Ba$_2$CoTeO$_6$ (C2/m) by r2SCAN+U => electrons per atom (filled shells, Ba 5p) 5.9, band centre from the valence band top (filled shells, Ba 5p) -11.00 eV, electrons per atom (filled shells, Co 3d) 7.2, band centre from the valence band top (filled shells, Co 3d) -2.74 eV, electrons per atom (filled shells, Te 5s) 0.7, band centre from the valence band top (filled shells, Te 5s) -9.63 eV
Ni$_5$GaAl$_2$ (Cmmm) by r2SCAN => mean Bader charge (Ni) -0.81 e, mean Bader charge (Ga) 0.13 e, mean Bader charge (Al) 1.97 e
Rb$_2$KCrI$_6$ (R-3) by r2SCAN+U+rVV10 => energy above hull 39 meV/atom, density 4.08 g/cm³, formation energy with spin-orbit coupling -1.197 eV/atom
Sc$_4$RhZn$_2$Al (R-3m) by r2SCAN => absorption of a small sphere in water (400 to 700 nm) 18 μm²/μm³, absorption of a small sphere in water (700 to 1350 nm) 6.7 μm²/μm³
La$_2$ZnTe (Cmcm) by r2SCAN+rVV10 => resistivity times mean free path along worst axis 324 ×10⁻¹⁶ Ω m²
NaLiTl$_2$Cl$_8$ (I-4) by r2SCAN+rVV10 => mean Bader charge (Na) 0.89 e, mean Bader charge (Li) 0.93 e, mean Bader charge (Tl) 1.37 e, mean Bader charge (Cl) -0.57 e
Ti$_2$Ni$_2$Ir$_2$ZnAl (P-4m2) by r2SCAN => permittivity at 633 nm (ε1) 6.3, permittivity at 633 nm (ε2) 25
La$_2$BeGa$_2$O$_7$ (P-42$_1$m) by r2SCAN => hole mass (in the ab plane) 5.4 m_e, hole mass (along c) 8.4 m_e
BaCuScTeSe$_2$ (Cmcm) by r2SCAN+rVV10 => field gradient Vzz (Te) -5.53 ×10²¹ V/m², field gradient's asymmetry (Te) 0.23, field gradient Vzz (Se) 6.92 ×10²¹ V/m², field gradient's asymmetry (Se) 0.63
SbOF3 (P42/mnm) by r2SCAN with spin–orbit coupling => valence spin splitting 0.00 meV, valence spin splitting coefficient α 0.00 eV Å, conduction spin splitting 0.00 meV, conduction spin splitting coefficient α 0.00 eV Å
Cu$_2$Te$_3$ (C2/m) by r2SCAN+rVV10 => absorption of a small sphere in water (400 to 700 nm) 20 μm²/μm³, absorption of a small sphere in water (700 to 1350 nm) 4.3 μm²/μm³
Ba5PN5 (C2/m) by r2SCAN => magnetisation 0.00 T, spin polarisation at Fermi level 74 %